First-principles data

r²SCAN+rVV10 gives the (113) RbCeCuTe4 surface [P4/nmm, #129] a surface energy of 0.46 J/m2. r2SCAN gives the (02-21) WSi15N32 surface [R-3, #148] a surface energy of 2.18 J/m2. r2SCAN predicts that the (113) Zr2TiO6 surface [P21/c, #14] has a surface energy of 1.14 J/m2. r2SCAN predicts that the (010) surface of Tc3Fe9Co [P1] has a surface energy of 2.61 J/m2. r2SCAN predicts that the (100) HfZr5C4 surface [C2/m, #12] has a surface energy of 1.46 J/m2. r2SCAN gives the (100) surface of Co6Zn2CN [P4/mmm] a surface energy of 1.89 J/m2. r2SCAN predicts that the (101) surface of RbSnTe2 [I4/mcm] (remark: perhaps lowered by a distortion) has a surface energy of 0.14 J/m2. r2SCAN predicts that the (10-10) P2-NaCoO2 surface (spin-restricted) has a surface energy of 1.40 J/m2. r2SCAN predicts that the (100) Ca2Pd6Sb surface [C2/m, #12] has a surface energy of 1.18 J/m2. r2SCAN gives the (211) Cu2TiS4 surface [Imma, #74] a surface energy of 0.49 J/m2. r2SCAN predicts that the (10-1) surface of FePdSb6 [C2/m] (no spin) has a surface energy of 0.87 J/m2. r2SCAN predicts that the (101) surface of AgMg2AlS4 [I-42m] has a surface energy of 0.66 J/m2.